{"formula": "Al2Cu", "sg": "P-3m1", "case": "-2% biaxial strain in the (0001) plane", "xc": "EAM (force field)", "lowest ω_opt(Γ) (< 0 if imaginary) [cm⁻¹]": 131.8}
{"formula": "ordered SnS1.75Se0.25", "sg": "R3m, #160", "case": "+1% uniaxial strain along [0001]", "xc": "PBE", "cell volume per atom [Å³/atom]": 25}
{"formula": "NiCoSi4", "sg": "P4/mmm, #123", "case": "-0.8% uniaxial strain along [100]", "xc": "PBE", "DOS near EF (about ±0.2 eV) [states/eV per atom]": 0.181}
{"formula": "Sn3Sb4", "sg": "P63/m, #176", "xc": "PBEsol", "remark": "without LO-TO splitting", "top zone-centre optical mode [cm⁻¹]": 120}
{"formula": "NbTiGe2Si2", "sg": "F222", "xc": "MACE-MPA-0 (machine-learned potential)", "lowest ω_opt(Γ) (< 0 if imaginary) [cm⁻¹]": 127.0}
{"formula": "Cs6ZnSnS6", "sg": "Cm", "case": "-1.2% biaxial strain in the (100) plane", "xc": "PBEsol", "distance from tin to the furthest atom in its first coordination sphere [Å]": 2.417, "ε⊥ (normal to the (100) plane) [%]": 0.973}
{"formula": "CoPt3Si4", "sg": "Pm, #6", "xc": "PBEsol", "cell volume per atom [Å³/atom]": 14}
{"formula": "WSe2", "case": "sheet, +1% biaxial strain in its plane", "xc": "HSE06@PBE", "electron affinity (EA) [eV]": 3.4}